Calculated properties

MgCdZn2O4 (Amm2), +1% uniaxial strain along [100] / DFT-PBEsol / ΔE vs. the undeformed cell: 0.341 meV atom⁻¹ / uniaxial stress (tension positive): 0.896 GPa